formula; symmetry; method; width of the energy window where the principal components of Re ε differ in sign [eV]; CIE 1976 a,b chroma; perceptual lightness L*; a* value; yellowness (b*); lowest plasma energy ħω_p over all polarisations [eV]
ordered Mg1.5Zn0.5Au; Cmmm; DFT (r2SCAN); 0.00; 0.4; 95; 0.00; 0.0; 7.79
Ni2BiS; Pmma; DFT (r2SCAN); 0.38; 7; 71.7; -3; 6; 1.78
Ti3Si2; P4/mbm; DFT (r2SCAN); 0.00; 3; 75; 3; 1; 2.94
TaGe; Pnma; DFT (r2SCAN); 0.00; 2; 77; -1; 1; 3.86
Pr12Ni6Zn; Im-3; DFT (r2SCAN); 0.00; 2; 79; 1; 1; 2.17
Nb2Mo; I4/mmm; r2SCAN+rVV10; 0.00; 3; 81; 2; -2; 6.67
Hf3Si2; P4/mbm; DFT (r2SCAN); 0.00; 4; 75; 0.00; 4; 3.32
Ni3C; R-3c; DFT (r2SCAN); 0.00; 6; 75; 3; 6; 3.43